Calculated properties

Calculations on CeHg3Se2F6 (C2/m) with HSE06 yield a theoretical minimum direct band gap of 2.59 eV, a theoretical SOC-corrected band gap of 2.43 eV and a theoretical minimum direct band gap with spin-orbit coupling of 2.49 eV.
With r²SCAN+rVV10, we obtain for triclinic C15H13NO3 (P-1, #2) a theoretical minimum direct band gap of 1.86 eV.
With HSE06, we obtain for Li4ZnH6 (Cc) a theoretical minimum direct band gap of 5.33 eV and a theoretical SOC-corrected band gap of 5.17 eV.
With HSE06, we obtain for C12H10O2S2 (P21/c) a theoretical minimum direct band gap of 2.67 eV and a theoretical SOC-corrected band gap of 2.66 eV.
With HSE06, we obtain for monoclinic Au1 Ba1 La1 Se3 (P21/m, #11) a theoretical minimum direct band gap of 1.44 eV, a theoretical SOC-corrected band gap of 1.37 eV and a theoretical minimum direct band gap with spin-orbit coupling of 1.41 eV.
With HSE06, we obtain for monoclinic C14H24O2 (P21, #4) a theoretical minimum direct band gap of 5.56 eV and a theoretical SOC-corrected band gap of 5.53 eV.
Calculations on monoclinic Na4 S8 Sn3 (C2/c, #15) with r2SCAN yield a theoretical minimum direct band gap of 2.22 eV and a theoretical SOC-corrected band gap of 2.16 eV.
Calculations on Ba3FeTa2O9 (C2/m) with HSE06 yield a theoretical minimum direct band gap of 2.63 eV and a theoretical SOC-corrected band gap of 2.34 eV.
Calculations on orthorhombic K2 O2 Pd1 (Immm, #71) with GW (G0W0@r²SCAN) yield a theoretical minimum direct band gap of 3.90 eV, a Z(VBM) of 0.74, a QP weight at the CBM of 0.76, a theoretical SOC-corrected band gap of 3.68 eV and a theoretical minimum direct band gap with spin-orbit coupling of 3.90 eV.
With r²SCAN+rVV10, we obtain for trigonal Ag6 Br5 F1 (P3m1, #156) a theoretical minimum direct band gap of 0.80 eV.
With GW (G0W0@r²SCAN), we obtain for tetragonal Cd2 Hg1 Mg1 Se4 (I-42m, #121) a theoretical minimum direct band gap of 1.87 eV, a Z(VBM) of 0.76, a QP weight at the CBM of 0.80, a theoretical SOC-corrected band gap of 1.77 eV and a theoretical minimum direct band gap with spin-orbit coupling of 1.77 eV.
With HSE06, we obtain for monoclinic Cl6 K3 Rh1 (P21/c, #14) a theoretical minimum direct band gap of 3.42 eV and a theoretical SOC-corrected band gap of 3.35 eV.